DFT results

| Compound | Symmetry | Theory | Net magnetic moment [μB/atom] |
|---|---|---|---|
| AgGaTe2 (silver gallium ditelluride) | P41212, No. 92 | r2SCAN meta-GGA | 0.00 |